Pb2Ga19N9P12 (P1), pair in the far arrangement
functional: DFT (r2SCAN)
remark: doubtful: the cells may differ in a second way, such as a distortion that only some of them made, so their differences needn't come from the stated change
interaction energy of the pair (negative for attraction): -0.301 eV

BiO2 (C2/c), (110) slab, film 15.4 angstroms in thickness
functional: DFT (PBEsol)
work function: 5.39 eV

Cs2CaClI3 (Immm), (010) surface, 12.1 Å film
functional: HISS
electron affinity: 1.40 eV

Pt2ZrS2Te4 (P3m1), neutral tellurium antisite on the zirconium site (Te_Zr), relative to the pure elements, supercell of 36 atoms
functional: MS0
remark: doubtful: it includes the strain energy of another functional's geometry
formation energy: 3.78 eV